Computed values

Calculations on Pb2GeTe2F2 in P-4m2 with BLYP (remark: without LO-TO splitting) yield a highest phonon wavenumber at q = 0 (without LO–TO splitting) of 218 cm^-1.

Calculations on BaCaOS in No. 186 with GGA-PBEsol yield a me* of 0.36 m_e.

With SevenNet-0 (machine-learned potential), we obtain for HfSc3Ir2 in Fmm2 (on the lattice of HfSc3Co2) a lowest optical-branch frequency at the BZ center (negative for an imaginary mode) of 43.77 cm^-1.

Calculations on Ta2ZrSi2C5 in No. 156 (lattice parameters set to Ta2TiSi2C5 values) with GGA-PBEsol yield a N(E) within ~0.2 eV of EF of 0.371 states/eV per atom.

Calculations on TiSn3S4Se4 in No. 156 with HSE06+D3(BJ) yield a computed bandgap energy of 0.9 eV.

Calculations on Hf2ZrS6 in No. 8 (uniaxial strain ε = +2% along [100]) with r²SCAN yield a cell length a of 19.12 Å, a length of lattice vector b of 3.674 Å, a c lattice constant of 5.848 Å, a ρ_calc of 5.178 g/cm3, an average nearest-neighbor distance of 2.527 Å and a smallest first-neighbour distance of sulfur of 2.512 Å.

Calculations on CsRbHfCl6 in No. 216 with AM05 yield a ⟨ε∞⟩ of 2.876, a n∞ (orientational average) of 1.696 and a birefringence (ne − no) of 0.000.

Calculations on Mn2N in No. 194 (at 6 GPa) with HISS (remark: without LO-TO splitting) yield a highest phonon wavenumber at q = 0 (without LO–TO splitting) of 678 cm^-1.